Task: estimate the r2SCAN+rVV10 result for the 121Sb Mössbauer spectrum of CsTl4Sb2 in Cmmm.
Answer: δ(Sb) relative to InSb -1.45 mm/s, Sb quadrupole interaction eQV_zz -10.70 mm/s, V_zz(Sb) 24.4 ×10²¹ V/m² and Sb quadrupolar asymmetry parameter η_Q 0.17

Task: estimate the r2SCAN+rVV10 result for the 121Sb Mössbauer resonance in rhombohedral BiSb₃ in R-3m.
Answer: δ(Sb) relative to InSb -2.46 mm/s, Sb quadrupole interaction eQV_zz 3.33 mm/s, V_zz(Sb) -7.60 ×10²¹ V/m² and Sb quadrupolar asymmetry parameter η_Q 0.60

Task: estimate the r2SCAN result for the 121Sb Mössbauer resonance in cubic CoScLiSb in F-43m.
Answer: δ(Sb) relative to InSb 3.28 mm/s and Sb quadrupole interaction eQV_zz 0.00 mm/s

Q: What does r2SCAN give for the 121Sb Mössbauer resonance in monoclinic Pd₈Ge₂Sb in C2/m?
A: The δ(Sb) relative to InSb is 1.56 mm/s, the Sb quadrupole interaction eQV_zz is 4.45 mm/s, the V_zz(Sb) is -10.2 ×10²¹ V/m² and the Sb quadrupolar asymmetry parameter η_Q is 0.75.